Computed values

Q: What does r2SCAN meta-GGA give for InPtCa2 (Amm2, no. 38)?
A: The spectral width of the indefinite-permittivity range is 0.00 eV and the ⟨ε2^inter⟩ (800–2500 nm) is 31.

Task: estimate the r2SCAN meta-GGA result for Cu3Pt4Ir (I4/mmm, no. 139).
Answer: spectral width of the indefinite-permittivity range 0.00 eV and ⟨ε2^inter⟩ (800–2500 nm) 77

Task: estimate the r2SCAN meta-GGA result for Sr2Au3Ge (Pmm2).
Answer: spectral width of the indefinite-permittivity range 0.33 eV and ⟨ε2^inter⟩ (800–2500 nm) 20

Q: What does r2SCAN meta-GGA give for Al6Ag6Y (Immm, no. 71)?
A: The spectral width of the indefinite-permittivity range is 0.00 eV and the ⟨ε2^inter⟩ (800–2500 nm) is 34.

Task: estimate the r2SCAN meta-GGA result for NbTa2TiC4 (P2/m, no. 10).
Answer: spectral width of the indefinite-permittivity range 0.00 eV and ⟨ε2^inter⟩ (800–2500 nm) 12

Q: What does r2SCAN meta-GGA give for Ir3NiHf4 (I4/mmm, no. 139)?
A: The spectral width of the indefinite-permittivity range is 0.00 eV and the ⟨ε2^inter⟩ (800–2500 nm) is 38.

Q: What does r2SCAN meta-GGA give for Mg2Ni3Si (R-3m)?
A: The spectral width of the indefinite-permittivity range is 0.00 eV and the ⟨ε2^inter⟩ (800–2500 nm) is 49.

Task: estimate the r2SCAN meta-GGA result for ZnPtCa (P6_3/mmc, no. 194).
Answer: spectral width of the indefinite-permittivity range 0.17 eV and ⟨ε2^inter⟩ (800–2500 nm) 14

Q: What does r2SCAN meta-GGA give for Ga3AuCu4Y2 (P-4m2, no. 115)?
A: The spectral width of the indefinite-permittivity range is 0.00 eV and the ⟨ε2^inter⟩ (800–2500 nm) is 38.

Task: estimate the r2SCAN meta-GGA result for AgRhMg6 (I4/mmm, no. 139).
Answer: spectral width of the indefinite-permittivity range 0.00 eV and ⟨ε2^inter⟩ (800–2500 nm) 38

Task: estimate the r2SCAN meta-GGA result for Ga2ZnMg8 (C2/m, no. 12).
Answer: spectral width of the indefinite-permittivity range 0.00 eV and ⟨ε2^inter⟩ (800–2500 nm) 53

Q: What does r2SCAN meta-GGA give for Sc2Ge5 (Pmmn, no. 59)?
A: The spectral width of the indefinite-permittivity range is 0.00 eV and the ⟨ε2^inter⟩ (800–2500 nm) is 49.

Q: What does r2SCAN meta-GGA give for AlInAu6Ba2 (C2/m, no. 12)?
A: The spectral width of the indefinite-permittivity range is 0.00 eV and the ⟨ε2^inter⟩ (800–2500 nm) is 38.

Q: What does r2SCAN meta-GGA give for Al3Ir2NiY3 (P-62m, no. 189)?
A: The spectral width of the indefinite-permittivity range is 0.00 eV and the ⟨ε2^inter⟩ (800–2500 nm) is 41.

Task: estimate the r2SCAN meta-GGA result for In2ZnAu7Sb2 (I4/mmm, no. 139).
Answer: spectral width of the indefinite-permittivity range 0.00 eV and ⟨ε2^inter⟩ (800–2500 nm) 55

Q: What does r2SCAN meta-GGA give for La3Ni4Cu2 (C2/m)?
A: The spectral width of the indefinite-permittivity range is 0.00 eV and the ⟨ε2^inter⟩ (800–2500 nm) is 32.

Task: estimate the r2SCAN meta-GGA result for Fe6Ge2B (P-62m, no. 189).
Answer: spectral width of the indefinite-permittivity range 0.00 eV and ⟨ε2^inter⟩ (800–2500 nm) 44

Task: estimate the r2SCAN meta-GGA result for InPt2La (R-3m, no. 166).
Answer: spectral width of the indefinite-permittivity range 0.00 eV and ⟨ε2^inter⟩ (800–2500 nm) 30

Task: estimate the r2SCAN meta-GGA result for In2PtRh (P4/mmm, no. 123).
Answer: spectral width of the indefinite-permittivity range 0.00 eV and ⟨ε2^inter⟩ (800–2500 nm) 22

Q: What does r2SCAN meta-GGA give for W7Ti (R-3m, no. 166)?
A: The spectral width of the indefinite-permittivity range is 0.00 eV and the ⟨ε2^inter⟩ (800–2500 nm) is 39.

Task: estimate the r2SCAN meta-GGA result for Pt3Sn2Sb (Cmcm).
Answer: spectral width of the indefinite-permittivity range 0.00 eV and ⟨ε2^inter⟩ (800–2500 nm) 32

Q: What does r2SCAN meta-GGA give for In4AgBa5 (P4/mmm, no. 123)?
A: The spectral width of the indefinite-permittivity range is 0.00 eV and the ⟨ε2^inter⟩ (800–2500 nm) is 27.

Task: estimate the r2SCAN meta-GGA result for ScMoNi6 (Pmm2).
Answer: spectral width of the indefinite-permittivity range 0.00 eV and ⟨ε2^inter⟩ (800–2500 nm) 53

Q: What does r2SCAN meta-GGA give for AlSrGe (P-6m2, no. 187)?
A: The spectral width of the indefinite-permittivity range is 0.10 eV and the ⟨ε2^inter⟩ (800–2500 nm) is 8.1.

Task: estimate the r2SCAN meta-GGA result for Zn2MgY3 (P4/mmm, no. 123).
Answer: spectral width of the indefinite-permittivity range 0.00 eV and ⟨ε2^inter⟩ (800–2500 nm) 28

Q: What does r2SCAN meta-GGA give for Sr2IrO4 (I4/mmm)?
A: The spectral width of the indefinite-permittivity range is 1.13 eV and the ⟨ε2^inter⟩ (800–2500 nm) is 0.14.

Task: estimate the r2SCAN meta-GGA result for LaBiScO2 (Cmcm).
Answer: spectral width of the indefinite-permittivity range 1.49 eV and ⟨ε2^inter⟩ (800–2500 nm) 0.81

Q: What does r2SCAN meta-GGA give for In2Zn2Ba3 (C2/m, no. 12)?
A: The spectral width of the indefinite-permittivity range is 0.00 eV and the ⟨ε2^inter⟩ (800–2500 nm) is 31.

Task: estimate the r2SCAN meta-GGA result for Al2AuY2 (C2/m, no. 12).
Answer: spectral width of the indefinite-permittivity range 0.00 eV and ⟨ε2^inter⟩ (800–2500 nm) 37

Task: estimate the r2SCAN meta-GGA result for GaCo4La (P-6m2, no. 187).
Answer: spectral width of the indefinite-permittivity range 0.00 eV and ⟨ε2^inter⟩ (800–2500 nm) 47

Q: What does r2SCAN meta-GGA give for Ru3Ta (Pnma, no. 62)?
A: The spectral width of the indefinite-permittivity range is 0.00 eV and the ⟨ε2^inter⟩ (800–2500 nm) is 81.

Q: What does r2SCAN meta-GGA give for Ir2RhLa (R-3m, no. 166)?
A: The spectral width of the indefinite-permittivity range is 0.00 eV and the ⟨ε2^inter⟩ (800–2500 nm) is 51.